Calculated properties

## rhombohedral BiCaF6 (#148)
r²SCAN results
shortest Bi–F distance: 2.13 Å
shortest Ca–F distance: 2.26 Å

## tetragonal O3W (#113), Sb_W, at the chemical potential limit most favorable to the defect
r2SCAN with HSE06 band edges results
remark: The perfect crystal gains by a distortion that a defect or a carrier set off in another calculation, so it is probably unstable at 0 K, and these numbers are for the undistorted form
formation energy in the 0 charge state with the Fermi level at the valence band maximum: 2.10 eV
formation energy in the -1 charge state with the Fermi level at the valence band maximum: 2.80 eV

## Fr2AlF6 (Fm-3m)
r²SCAN results
3p orbital population per Al atom (occupied states): 0.5
aluminum 3p band centre (filled states only, valence band top at zero): -2.87 eV
2p orbital population per F atom (occupied states): 5.6
fluorine 2p band centre (filled states only, valence band top at zero): -1.36 eV

## tetragonal Pt7Si2Ti (#139)
r²SCAN results
silicon electric field gradient (Vzz): 0.33 ×10²¹ V/m²

## tetragonal CrNi5Pd2 (#139)
r2SCAN+SOC results
Cr orbital moment for magnetization along the c axis: 0.011 μ_B
Pd orbital moment for magnetization along the c axis: 0.017 μ_B
m_orb(Cr) for M ∥ a: 0.013 μ_B
m_orb(Pd) for M ∥ a: 0.016 μ_B

## tetragonal WO3(001) with a rhombohedral Bi2Te3(0001) overlayer
r2SCAN+rVV10 with HSE06 band edges results
valence band offset (Bi2Te3 relative to WO3): 1.83 eV
conduction band offset (Bi2Te3 relative to WO3): 0.25 eV

## Mg3N2 (Ia-3), V on Mg's site, in the growth that favours it most
r2SCAN with HSE06 band edges results
remark: further charges may be stable
defect formation energy at mid-gap: -0.44 eV

## orthorhombic AuCaScTe3 (#63)
r2SCAN+rVV10 results
gold electric field gradient (Vzz): 8.48 ×10²¹ V/m²
η of the EFG at Au: 0.47

## rhombohedral Bi6IrPd (#148)
r2SCAN+rVV10 results
iridium electric field gradient (Vzz): -4.79 ×10²¹ V/m²
η of the EFG at Ir: 0.00
abs(CQ) for Ir: 94.6 MHz
maximum iridium nuclear quadrupole resonance (NQR) frequency: 47.3 MHz

## 6H SiC(0001)B with a rhombohedral MgPSe3(0001) overlayer
r2SCAN+rVV10 with HSE06 band edges results
valence band offset (MgPSe3 relative to SiC): -1.59 eV
conduction band offset (MgPSe3 relative to SiC): -1.51 eV

## Ga2Si2O7 (P21/c), Ga on Si's site
HSE06 results
remark: further charges may be stable
transition level ε(+1/0) measured from the VBM: 0.54 eV
transition level ε(+1/0) measured down from the CBM: 5.29 eV

## orthorhombic GaPt2Si (#59)
r²SCAN results
η of the EFG at Si: 0.18

## NiPt8Au2 (C2/m)
r²SCAN results
gold electric field gradient (Vzz): -2.39 ×10²¹ V/m²
η of the EFG at Au: 0.71

## tetragonal AgCo4Ga5 (#123)
r²SCAN results
Curie-Weiss temperature θCW: -59 K

## quartz-type GeO2, P_Ge–F_O complex
r²SCAN results
metastable transition level ε(+2/+1) measured from the VBM: 3.36 eV

## orthorhombic Co4Pt (#74)
r2SCAN+SOC results
MCA constant: 1.02 MJ/m³
magnetocrystalline energy: 0.095 meV per magnetic atom
μ₀H_a: 1.6 T
hardness parameter κ: 0.72
BH_max limit: 494 kJ/m³